Simulation summary

[r2SCAN + SOC] Al1 Se2 Tl1 in No. 140, hole carriers (remark: The undoped crystal's own electrons and holes change the coefficient by 10 μV/K or more up to 10¹⁸ per cm³ at 600 K and up to 10¹⁹ at 900 K, and the second set's often at heavier doping and lower temperature too. Those values hang on the gap, and on giving electrons and holes the same relaxation time. r2SCAN usually makes a gap too narrow. HSE06 gives these bands a gap of 0.79 eV): (PF/τ)_max (300 K) = 8.6 ×10¹⁰ W/(m K² s), (PF/τ)_max (600 K) = 18 ×10¹⁰ W/(m K² s), (PF/τ)_max (900 K) = 26 ×10¹⁰ W/(m K² s)
[r2SCAN] B2 C1 Rh2 Th1 in No. 139: maximum phonon energy = 150 meV
[r2SCAN+U] Ce1 K3 O8 P2 in No. 11 (remark: has imaginary modes): min. phonon freq. (imag. as negative) = -46 cm-1, ω_max = 1123 cm-1, ω_LO,max at Γ = 1122 cm-1
[r2SCAN+U and HSE06] Al1 F5 Ni1 in No. 71: maximum polar LO phonon wavenumber = 865 cm-1